Computed values

| compound | system | method | remark | XPS chemical shift of Cu 2p3/2 from the substrate component [eV] |
|---|---|---|---|---|
| bare Cu2O(111) | surface Cu atom (bonded to O, and to 2 C of the adsorbate; 0.4 Å below the adsorbate-free surface's top heavy atom) beside intact adsorbed Ru(EtCp)2, coverage 0.81 per nm² | PBEsol ΔSCF on r2SCAN+rVV10 geometries | its lab check passed, but had no case like this; another termination may be more stable; the surface is metastable, as it has a lower form; less sure for a transition metal in a compound | 0.49 |